Calculated properties

[PBEsol] Ca3V2O8 (space group C2/m), Ti at the vanadium position (Ti(V)), substitution level 1/8: total spin moment per cell = 0.999 Bohr magnetons, largest atomic spin magnetic moment = 0.299 Bohr magnetons
[r2SCAN] SrRuP2O8 (space group C2/m), As substituting for P, 1 in 6: total spin moment per cell = 6 Bohr magnetons, largest atomic spin magnetic moment = 1.254 Bohr magnetons
[AM05] wolframite-type ScTaO4, C at the O position (C(O)) (next to 2 Sc and 1 Ta), substitution level 1/16: total spin moment per cell = 2 Bohr magnetons, largest atomic spin magnetic moment = 1.358 Bohr magnetons
[PBEsol+SOC] tetragonal YNbO4, Mn at the Nb position (Mn(Nb)), substitution level 1/10: total spin moment per cell = 1.999 Bohr magnetons, largest atomic spin magnetic moment = 1.594 Bohr magnetons, largest single-atom μ_orb (magnitude) = 0.028 Bohr magnetons
[r²SCAN+rVV10] Ba2LaTaO6 (space group R-3), Bi substituting for Ba, 1 in 6: total spin moment per cell = 1 Bohr magnetons, largest atomic spin magnetic moment = 0.250 Bohr magnetons
[r2SCAN] Ta2O5 (space group Cmcm), neutral Ta vacancy (V(Ta)), supercell of 42 atoms (remark: doubtful): total spin moment per cell = 1 Bohr magnetons
[r²SCAN+D3(BJ)-ATM] Y6ScAlN8 (space group P2/m), neutral Y vacancy (site 1 of 4), 32-atom cell (remark: doubtful: the moment doesn't fit the electron count, so bands are partly filled on this k-mesh): total spin moment per cell = 2.001 Bohr magnetons, largest atomic spin magnetic moment = 0.366 Bohr magnetons
[r2SCAN] NiAs-type MgTe (space group P63/mmc), Ge at the Te position (Ge(Te)), 6.25% Ge-doped: total spin moment per cell = 2 Bohr magnetons